Calculated properties

LaAg7O12 (space group Im-3) | GGA-PBEsol | average volume per atom 12.0 Å^3/atom
ZrNbC (space group P-3m1), at 10 GPa | MN12-SX | calculated E_g 0.00 eV
Tl₃SbF₆ (space group R3) | HSE | calculated E_g 4.27 eV
Cs₆O₂ClBr (space group Cmmm), fixed Rb₆O₂ClBr cell | MACE-MPA-0 (machine-learned potential) | incompressibility 32 GPa
SnGe₃Si₆ (space group Imm2), shear strain of +0.75% between the [001] and [010] directions | GFN1-xTB (tight binding) | strain energy 0.170 meV atom⁻¹ | shear stress σ_s 0.309 GPa
Ti₃Co₃Si₂Ge (space group P6̄) | r²SCAN | average volume per atom 13.0 Å^3/atom
Zr₂CdAl (space group P4/mmm) | SevenNet-l3i5 (machine-learned potential) | average volume per atom 20.5 Å^3/atom
Na₂Mg₂AsP (space group P4̄m2) | GGA-PBEsol | harmonic mean of the directional hole effective masses 0.283 m0